Relaxed structures from a DFT study of the gas-phase ligand exchange Ga(C2H5)3 + SiH3N(CH3)2 → Ga(N(CH3)2)(C2H5)2 + SiH3CH2CH3

They can include metastable forms and fragments. Learned potentials proposed many of the starting structures.

A free molecule (6 C, 1 Ga, 16 H and 1 N atoms, singlet), relaxed in ωB97X-D3(BJ):
24
pbc="F F F"
Ga -0.027 -0.336 -0.112
C 1.481 -1.596 -0.281
H 1.535 -1.942 -1.328
H 2.418 -1.036 -0.112
C 1.391 -2.79 0.676
H 1.358 -2.466 1.73
H 0.477 -3.383 0.501
H 2.248 -3.477 0.574
C -1.509 -0.474 1.184
H -2.466 -0.29 0.665
H -1.562 -1.506 1.569
C -1.347 0.515 2.349
H -0.414 0.335 2.91
H -2.176 0.446 3.074
H -1.309 1.559 1.996
C -1.057 2.143 -1.197
H -1.847 1.884 -0.475
H -1.535 2.251 -2.191
H -0.66 3.14 -0.918
N -0.022 1.133 -1.205
C 1.035 1.414 -2.153
H 0.651 1.477 -3.192
H 1.8 0.623 -2.129
H 1.54 2.377 -1.935

The reactants' complex (8 C, 1 Ga, 24 H, 1 N and 1 Si atoms, singlet), relaxed in ωB97X-D3(BJ):
35
pbc="F F F"
Ga -0.154 -0.379 0.4
C -0.801 -2.056 -0.483
H -1.817 -1.953 -0.904
H -0.93 -2.746 0.372
C 0.141 -2.7 -1.506
H 1.169 -2.78 -1.112
H -0.173 -3.716 -1.802
H 0.204 -2.11 -2.437
C 1.785 -0.384 0.878
H 2.116 0.612 1.222
H 2.415 -0.636 0.007
C 2.02 -1.421 1.988
H 1.736 -2.434 1.656
H 1.415 -1.202 2.884
H 3.074 -1.472 2.315
C -1.394 0.38 1.775
H -2.255 0.888 1.304
H -1.839 -0.493 2.288
C -0.74 1.296 2.817
H -1.442 1.625 3.603
H -0.322 2.21 2.361
H 0.101 0.794 3.323
C 0.986 0.974 -2.043
H 1.883 1.176 -1.441
H 0.964 1.679 -2.894
H 1.055 -0.052 -2.426
N -0.216 1.114 -1.199
C -0.246 2.446 -0.567
H -0.201 3.248 -1.325
H 0.612 2.55 0.113
H -1.166 2.56 0.022
Si -1.705 0.79 -2.107
H -1.944 1.955 -3.004
H -2.825 0.661 -1.152
H -1.506 -0.423 -2.924
